| crystal | space group | case | observed | functional | remark | me* [m_0] |
|---|---|---|---|---|---|---|
| In2P2Sr | No. 194 | - | - | PBE | - | 0.07 |
| ZnSiN2 | R3m | - | - | LDA | - | 0.25 |
| barium aluminum tantalate | No. 123 | - | - | PBE | - | 0.44 |
| natrite (disodium carbonate) | - | +1.5% biaxial strain in the (001) plane, other dimensions held | - | r2SCAN | - | 0.61 |
| Al2As5Ga2In | No. 8 | +2% biaxial strain in the (001) plane | - | r2SCAN | - | 0.07 |
| NaMnAs | P4/nmm | +2.4% biaxial strain in the (110) plane, other dimensions held | - | TASK | - | 1.62 |
| trirutile-type magnesium ditantalate | - | - | - | PBEsol | - | 1.65 |
| TiGe2O6 | C2 | -3% uniaxial strain along [001] | - | PBEsol | - | 1.27 |
| CdS2Se2Zn3 | No. 156 | -1.2% biaxial strain in the (0001) plane | - | LDA | - | 0.08 |
| Cd2HgZnS4 | P3m1 | -1.6% biaxial strain in the (0001) plane | - | r2SCAN | - | 0.13 |
| GeN4SiSn2 | No. 8 | - | - | vdW-DF | - | 0.29 |
| CsF6TiTl | No. 156 | -3% uniaxial strain along [11-20] | - | PBEsol | doubtful | 6.73 |
| zirconium titanate | No. 8 | - | - | LDA | doubtful | 3.53 |
| InS | - | sheet, -1% biaxial strain in its plane | - | r2SCAN | - | 0.38 |
| Ba2O6TiZr | No. 123 | - | - | r2SCAN | - | 0.68 |
| GaO6Sr2V | No. 225 | - | - | TPSS | - | 1.59 |
| C2CaK2O6 | No. 166 | - | - | PBE | - | 0.67 |
| AlN2Y | No. 166 | - | - | PBEsol | doubtful: the gap is so narrow that the bands may be inverted | 0.27 |
| BaF2I2Mg | No. 8 | - | - | r2SCAN | - | 0.90 |
| high quartz (silicon(IV) oxide) | - | +1.5% uniaxial strain along [1-100] | SiO2 (amorphous): electron mass = 0.5 m_e (film, tunnelling effective mass, thermally grown thin oxide, Fowler-Nordheim tunnelling) | GLLB-SC | - | 0.56 |
| zirconium oxide | No. 12 | - | - | PBEsol+U | - | 2.30 |
| Sr2PbTiO6 | P4mm | +3% shear strain between [110] and [001] | - | mBJ | - | 0.42 |
| SSe3W2 | - | 2D sheet, +3% uniaxial strain in its plane, at right angles to a shortest lattice vector | - | PBEsol | - | 0.30 |
| Si4SSe7 | C2 | - | - | TPSS | - | 0.51 |
| lanthanum aluminum oxide | No. 156 | - | - | PW91 | - | 0.40 |
| AlAuCl4 | No. 12 | at 2 GPa | - | PBE+D3(BJ) | - | 0.44 |
| GeS | - | sheet | - | LDA | - | 0.10 |
| Al2As3Ga2Sb | No. 42 | - | - | PBEsol | - | 0.13 |
| BeS4Zn3 | No. 156 | -2% biaxial strain in the (11-20) plane | - | PBEsol+D3 | - | 0.21 |
| Mo3S8W | No. 25 | -2% biaxial strain in the (010) plane | - | GFN1-xTB (tight binding) | doubtful: it relaxed to a cell whose proportions differ from the given one's by over 8% | 0.97 |
| Zn6S3SeTe2 | P3m1 | -0.8% biaxial strain in the (0001) plane | - | PBEsol | doubtful: the gap is so narrow that the bands may be inverted | 0.11 |
| KLiNbO6Ta | No. 146 | - | - | PW91 | - | 0.94 |